With r²SCAN, we obtain for a (010)-oriented orthorhombic AlC3NSi3 surface [Pmm2, orthorhombic] (remark: may be polar) a surface formation energy of 2.56 J m⁻².
With r²SCAN, we obtain for a (10-11)-oriented rhombohedral AgCdNbO6Ti surface [R3, rhombohedral] a surface formation energy of 1.05 J m⁻².
With r²SCAN, we obtain for the (104) surface of Rb3Zn4As4Br [Amm2] a surface formation energy of 0.28 J m⁻².
Calculations on a (010)-oriented orthorhombic Ga2GeN4Zn surface [Pmc2_1, orthorhombic] with r²SCAN (remark: may be polar) yield a surface formation energy of 2.20 J m⁻².
With r²SCAN, we obtain for the (101) surface of Pb2TeF2 [I4/mmm] a surface formation energy of 0.25 J m⁻².
Calculations on a (111)-oriented chalcopyrite copper gallium disulfide surface [I-42d, tetragonal] with r²SCAN (remark: may be polar) yield a surface formation energy of 0.74 J m⁻².
With r²SCAN, we obtain for a (11-20)-oriented hexagonal BHf3Si3W2 surface [P6_3/mcm, hexagonal] a surface formation energy of 2.17 J m⁻².
Calculations on a (001)-oriented monoclinic Ag2GeHgSTe3 surface [Cm, monoclinic] with r²SCAN+rVV10 yield a surface formation energy of 0.36 J m⁻².
With PBEsol, we obtain for the (100) surface of V2CrFe [Fm-3m] (no spin) a surface formation energy of 3.83 J m⁻².
Calculations on a (100)-oriented tetragonal CaInSn2 surface [P4/mmm, tetragonal] with r²SCAN yield a surface formation energy of 0.57 J m⁻².
Calculations on a (013)-oriented orthorhombic BeHf2Si surface [Amm2, orthorhombic] with r²SCAN yield a surface formation energy of 2.44 J m⁻².
With r²SCAN+rVV10, we obtain for a (11-22)-oriented hexagonal Cd2Hg surface [P6_3/mmc, hexagonal] a surface formation energy of 0.71 J m⁻².
With r²SCAN+rVV10, we obtain for the (10-11) surface of TiSn3O5 [R3] a surface formation energy of 0.26 J m⁻².
Calculations on a (105)-oriented tetragonal ordered MgSn0.5Ge0.5Sb2 surface [I-4, tetragonal] with r²SCAN (remark: perhaps lowered by a distortion) yield a surface formation energy of 0.59 J m⁻².
With r²SCAN, we obtain for a (201)-oriented cubic Cu4Si surface [P2_13, cubic] a surface formation energy of 1.58 J m⁻².
Calculations on a (10-11)-oriented hexagonal AlN3Ti4 surface [P6_3/mmc, hexagonal] with r²SCAN yield a surface formation energy of 2.15 J m⁻².
Calculations on a (0001)-oriented hexagonal magnesium telluride surface [P-6m2, hexagonal] with r²SCAN (remark: perhaps lowered by a distortion) yield a surface formation energy of 0.01 J m⁻².
Calculations on a (110)-oriented tetragonal B2BeGeN4 surface [I-42m, tetragonal] with r²SCAN yield a surface formation energy of 2.21 J m⁻².
With r²SCAN, we obtain for the (100) surface of chalcopyrite ZnSiP2 [I-42d] a surface formation energy of 1.13 J m⁻².
Calculations on a (0001)-oriented trigonal B2Hf3O surface [P3m1, trigonal] with r²SCAN yield a surface formation energy of 1.30 J m⁻².
With r²SCAN+rVV10, we obtain for the (001) surface of PbAs2Te4 [C2/m] (remark: perhaps lowered by a distortion) a surface formation energy of 0.34 J m⁻².
With r²SCAN+rVV10, we obtain for a (10-1)-oriented monoclinic Au4Ga2Na surface [P2_1/c, monoclinic] a surface formation energy of 0.94 J m⁻².
With r²SCAN, we obtain for a (012)-oriented monoclinic SeTe2 surface [P2/c, monoclinic] a surface formation energy of 0.09 J m⁻².
With r²SCAN, we obtain for the (010) surface of Lu2SnS5 [Imm2] (remark: may be polar) a surface formation energy of 1.15 J m⁻².